- N_O in amorphous In-Ga oxide (In:Ga = 3:1), charge state -1, nitride ion, bond lengths N–Ga 1.92 Å and N–In 2.12, 2.14 and 2.21 Å: r²SCAN (remark: a learned potential made the glass) wavenumber of the highest harmonic normal mode of the defect in a frozen host 664 cm-1, Bader charge on that N atom -1.57 e
- N_O in a-InGaZnO4 (cooling rate 270 K/ps), charge -1, as a nitride ion, with N bonded to Ga at 1.93 Å, Zn at 1.96 Å, In at 2.12 Å, In at 2.23 Å: r²SCAN (remark: a learned potential made the glass) wavenumber of the highest harmonic normal mode of the defect in a frozen host 652 cm-1, Bader charge on that N atom -1.59 e
- Cl_O in amorphous In-Zn oxide (In:Zn = 1:3), charge -1, as a chloride ion, with two electrons trapped near it, with Cl bonded to Zn at 2.21 Å, Zn at 2.39 Å, In at 2.52 Å, Zn at 2.55 Å: r²SCAN (remark: a learned potential made the glass; in a larger cell the conduction band may take its electrons) wavenumber of the highest harmonic normal mode of the defect in a frozen host 310 cm-1, Bader charge on that Cl atom -0.65 e
- nitrogen-on-oxygen substitutional defect in amorphous indium-gallium-zinc oxide (In:Ga:Zn molar ratio of 1:4:1), charge -1, as a nitride ion, with N bonded to Ga at 1.85 Å, Ga at 1.87 Å, Zn at 1.99 Å, Ga at 2.00 Å: r²SCAN (remark: a learned potential made the glass) wavenumber of the highest harmonic normal mode of the defect in a frozen host 773 cm-1, Bader charge on that N atom -1.61 e
- chlorine-on-oxygen substitutional defect in amorphous indium-gallium-zinc oxide (In:Ga:Zn molar ratio of 1:3:6), charge -1, as a chloride ion, with two electrons trapped near it, with Cl bonded to Zn at 2.44 Å, In at 2.60 Å, Zn at 2.66 Å, Ga at 2.67 Å, Zn at 2.82 Å: r²SCAN (remark: a learned potential made the glass; in a larger cell the conduction band may take its electrons) wavenumber of the highest harmonic normal mode of the defect in a frozen host 249 cm-1, Bader charge on that Cl atom -0.69 e
- F on O's site in amorphous In-Zn oxide (In:Zn = 2:1), charge +1, as a fluoride ion, with F bonded to In at 2.22 Å, In at 2.42 Å, In at 2.45 Å, In at 2.49 Å: r²SCAN (remark: a learned potential made the glass) wavenumber of the highest harmonic normal mode of the defect in a frozen host 339 cm-1, Bader charge on that F atom -0.81 e
- fluorine interstitial (F_i) in amorphous Ga-Zn oxide with Ga:Zn = 1:5, fluoride-type F with two Zn nearest neighbors (2.03, 2.05 Å), defect in the -1 state: r²SCAN (remark: a learned potential made the glass) wavenumber of the highest harmonic normal mode of the defect in a frozen host 352 cm-1, Bader charge on that F atom -0.80 e
- fluorine interstitial (F_i) in amorphous In-Zn oxide with In:Zn = 5:1, fluoride-type F with three In nearest neighbors (2.12, 2.19, 2.35 Å), defect in the -1 state: r²SCAN (remark: a learned potential made the glass) wavenumber of the highest harmonic normal mode of the defect in a frozen host 460 cm-1, Bader charge on that F atom -0.80 e
- Cl_O in amorphous In-Zn oxide (In:Zn = 1:1), charge -1, as a chloride ion, with two electrons trapped near it, with Cl bonded to In at 2.49 Å, In at 2.72 Å, In at 2.74 Å, In at 2.95 Å: r²SCAN (remark: a learned potential made the glass; in a larger cell the conduction band may take its electrons) wavenumber of the highest harmonic normal mode of the defect in a frozen host 250 cm-1, Bader charge on that Cl atom -0.65 e
- nitrogen-on-oxygen substitutional defect in amorphous indium-gallium-zinc oxide (In:Ga:Zn molar ratio of 2:3:1), charge -1, as a nitride ion, with N bonded to Ga at 1.88 Å, Zn at 1.91 Å, In at 2.13 Å, In at 2.20 Å: r²SCAN (remark: a learned potential made the glass) wavenumber of the highest harmonic normal mode of the defect in a frozen host 694 cm-1, Bader charge on that N atom -1.55 e
- Cl at an interstitial site in amorphous In-Ga-Zn oxide (In:Ga:Zn = 3:1:1 at. ratio), charge -1, as a chloride ion, with Cl bonded to In at 2.60 Å, In at 2.65 Å, In at 2.85 Å: r²SCAN (remark: a learned potential made the glass) wavenumber of the highest harmonic normal mode of the defect in a frozen host 238 cm-1, Bader charge on that Cl atom -0.69 e
- substitutional F at the O site in amorphous In2O3, charge -1, as a fluoride ion, with two electrons trapped near it, with F bonded to In at 2.10 Å, In at 2.20 Å: r²SCAN (remark: a learned potential made the glass; in a larger cell the conduction band may take its electrons) wavenumber of the highest harmonic normal mode of the defect in a frozen host 417 cm-1, Bader charge on that F atom -0.80 e